compound & space group & theory & equilibrium volume predicted by a machine-learned interatomic potential [Å^3/atom] & MLFF-predicted E$_{form}$ after MLFF relaxation [eV atom⁻¹] & energy relative to competing phases from a machine-learning potential at its own optimized geometries [meV/atom] \\
\hline
La3C2O2 & I4/mmm & the learned potential PET-MAD, at its own relaxed structure and not DFT's & 17.49 & -1.906 & 40 \\
CaCu5Sb & P4/nmm & the learned potential PET-MAD, at its own relaxed structure and not DFT's & 16.26 & -0.235 & 104 \\
AcAlGe & No. 74 & the learned potential PET-MAD, at its own relaxed structure and not DFT's & 26.32 & -0.547 & 55 \\
Pa2NiIn4Te2 & I4/mmm & the learned potential PET-OMATPES, at its own relaxed structure and not DFT's & 25.02 & -0.510 & 22 \\
AcPd$_2$Zn$_2$ & No. 139 & the learned potential PET-MAD, at its own relaxed structure and not DFT's & 20.32 & -0.650 & 22 \\
TaSiSe & No. 129 & the learned potential PET-MAD, at its own relaxed structure and not DFT's & 18.52 & -0.671 & 25 \\
Pa$_2$NiZn$_4$Sb$_2$ & No. 139 & the learned potential PET-OMATPES, at its own relaxed structure and not DFT's & 20.73 & -0.318 & 117 \\
IrPt$_2$B$_2$ & No. 166 & the learned potential PET-MAD, at its own relaxed structure and not DFT's & 12.11 & -0.203 & 80 \\